First-principles data

Task: estimate the TASK result for an O vacancy with added S near the interface of amorphous Al2O3 on amorphous InGaZnO4 (0.6 Å into the amorphous Al2O3 from interface 1) (remark: one site in one model; one charge is only metastable; the glass itself may hold the carrier; includes a wider rearrangement of the stack; its depth differs with its charge; the same calculation in HSE06 missed its lab check).
Answer: defect level (+5/+4) above E_V of a-InGaZnO4 -0.51 eV

Q: What does DFT-r2SCAN give for V_O defect in the interface region of a-SiO2 on a-InGaZnO4 (5.6 Å into the a-SiO2 from interface 2) (remark: one site in one model; one charge is only metastable; the same calculation in HSE06 missed its lab check)?
A: The defect level (+2/+1) above E_V of a-InGaZnO4 is 2.81 eV and the defect level (+1/0) above E_V of a-InGaZnO4 is -0.08 eV.

Task: estimate the DFT-HSE06 result for an O vacancy with added 2 F near the interface of amorphous HfO2 on amorphous InGaZnO4 (2.0 Å into the amorphous InGaZnO4 from interface 2) (remark: one site in one model; a metastable level; the glass itself may hold the carrier; the defect moves or rebonds away from this site; involves a charge at which the stack's own anions bond to each other; this method missed its lab check).
Answer: defect level (+2/+1) above E_V of a-InGaZnO4 1.98 eV